Computed values

r2SCAN+D3(BJ) predicts that Al$_{4}$N$_{3}$P (P3m1) (remark: doubtful) has a density of states within about 0.4 eV of the Fermi level of 0.339 states/eV per atom.

DFT-r2SCAN gives Hf2ZrNbO8 (Amm2) (+1.5% shear strain between [001] and [010]) (remark: doubtful) a density of states within about 0.4 eV of the Fermi level of 0.303 states/eV per atom.

vdW-DF2 predicts that W$_{3}$SnSe$_{5}$Te$_{3}$ (Pm) has a density of states within about 0.4 eV of the Fermi level of 0.279 states/eV per atom.

rev-vdW-DF2 gives TaMo$_{3}$S$_{4}$Se$_{4}$ (P3m1) (+1% (0001) biaxial strain) a density of states within about 0.4 eV of the Fermi level of 0.209 states/eV per atom, an energy relative to the unstrained cell of 2.592 meV/atom and a mean in-plane stress, positive in tension of 2.289 GPa.